Simulation summary

According to r2SCAN+rVV10, the reaction CH3S* → CH3* + S* at a full inhibitor layer of methanethiol (bound by MeSH → CH3S* + ½ H2; 6.1 per nm²) on Cu (111), bare (1.48 nm² cell) has a Bader charge of the reacting Cu atom at the transition state of 0.29 e, a Bader charge of the reacting C atom at the transition state of -0.20 e and a Bader charge of the reacting S atom at the transition state of -0.55 e.